First-principles data

Q: What does r2SCAN+U give for the (010) surface of Bi2MnTiO6 in P21, No. 4 (remark: perhaps lowered by a distortion)?
A: The surface energy σ is 0.74 J/m^2.

Task: estimate the DFT-PBEsol result for the (100) surface of Ba2Pd in P42/mnm, No. 136.
Answer: surface energy σ 0.55 J/m^2

Q: What does DFT (r2SCAN) give for the (105) surface of Li6Ag3Sn in P4/mmm, No. 123?
A: The surface energy σ is 0.61 J/m^2.

Q: What does DFT (r2SCAN) give for the (100) surface of Sc8O7N in Fm-3m, No. 225?
A: The surface energy σ is 1.25 J/m^2.

Task: estimate the DFT (r2SCAN) result for the (01-12) surface of CaY2ReIrH12 in R3m, No. 160 (remark: may be polar).
Answer: surface energy σ 0.91 J/m^2

Q: What does DFT (r2SCAN) give for the (101) surface of scheelite-type BaMoO4 in I41/a?
A: The surface energy σ is 0.54 J/m^2.

Task: estimate the DFT (r2SCAN) result for the (2-1-14) surface of Cs7Ag4 in P3, No. 143 (remark: perhaps lowered by a distortion).
Answer: surface energy σ 0.13 J/m^2

Task: estimate the DFT (r2SCAN) result for the (118) surface of ScAl7P8 in P-4m2, No. 115.
Answer: surface energy σ 0.99 J/m^2

Q: What does DFT (r2SCAN) give for the (100) surface of CaCoO3 in Pnma, No. 62?
A: The surface energy σ is 0.83 J/m^2.

Q: What does DFT (r2SCAN) give for the (01-1) surface of Ca2Cu3Zn8Al6 in P-1, No. 2?
A: The surface energy σ is 1.15 J/m^2.

Q: What does r2SCAN+rVV10 give for the (201) surface of In2Te in P4/nmm (remark: perhaps lowered by a distortion)?
A: The surface energy σ is 0.38 J/m^2.

Task: estimate the r2SCAN+rVV10 result for the (1-10) surface of TlNbI3Br2Cl in P1, No. 1.
Answer: surface energy σ 0.17 J/m^2

Task: estimate the DFT (r2SCAN) result for the (310) surface of Hf2SiN4 in Fd-3m, No. 227.
Answer: surface energy σ 1.45 J/m^2

Task: estimate the r2SCAN+rVV10 result for the (01-18) surface of LaSbTe3 in R3m.
Answer: surface energy σ 0.42 J/m^2

Q: What does r2SCAN+rVV10 give for the (012) surface of KTlTe in Pnma?
A: The surface energy σ is 0.30 J/m^2.

Q: What does DFT (r2SCAN) give for the (0001) surface of La3Al2I4 in P-3m1, No. 164?
A: The surface energy σ is 0.03 J/m^2.

Task: estimate the r2SCAN+rVV10 result for the (100) surface of Cs2AlRe(CN)6 in Fm-3m.
Answer: surface energy σ 0.68 J/m^2

Q: What does DFT (r2SCAN) give for the (211) surface of CdCr2Te4 in Fd-3m, No. 227 (remark: may be polar)?
A: The surface energy σ is 0.57 J/m^2.

Q: What does r2SCAN+rVV10 give for the (101) surface of HgZnGeS4 in I-4, No. 82?
A: The surface energy σ is 0.40 J/m^2.

Q: What does DFT (r2SCAN) give for the (100) surface of CaPt4Sn12 in Im-3?
A: The surface energy σ is 0.74 J/m^2.

Q: What does DFT (r2SCAN) give for the (102) surface of MgSb2Se2S2 in Pnma, No. 62?
A: The surface energy σ is 0.21 J/m^2.

Q: What does DFT (r2SCAN) give for the (110) surface of ordered CsSn0.5Ge0.5 in I-4c2, No. 120?
A: The surface energy σ is 0.23 J/m^2.

Q: What does r2SCAN+rVV10 give for the (001) surface of Ag2AuGe5P6 in I-42m (remark: may be polar)?
A: The surface energy σ is 1.04 J/m^2.

Task: estimate the DFT (r2SCAN) result for the (11-26) surface of TiSnF6 in R-3, No. 148.
Answer: surface energy σ 0.07 J/m^2